Calculations on an H-decorated As vacancy near the Al2O3 interface on the Ga-terminated GaAs(001) surface (1.7 Å deep in GaAs, from interface 1 at its cation-terminated top (001) face bordering Al2O3) with HSE06 (remark: one site in one model; this method missed its lab check) yield an A_iso(69Ga) of the atom with the highest spin population, q = -1 of 2262.0 MHz. Calculations on a Ga vacancy near the interface of SiO2 on the polar faces of GaN (0.6 Å into the GaN from interface 1, the Ga face, (0001), of GaN against SiO2, at a site bonded to 3 N + 1 O) with HSE06 (remark: one site in one model; the carrier is trapped on other atoms nearby; this method missed its lab check) yield an A_iso(69Ga) of the atom with the highest spin population, q = +2 of 826.8 MHz. With HSE06, we obtain for an N vacancy near the interface of Al2O3 on Al0.25Ga0.75N(0001) (3.5 Å into the Al0.25Ga0.75N from interface 2, the N face, (000-1), of Al0.25Ga0.75N against Al2O3, at a site bonded to 4 Ga) (remark: one site in one model; this method missed its lab check) an A_iso(69Ga) of the atom with the highest spin population, q = 0 of 563.9 MHz.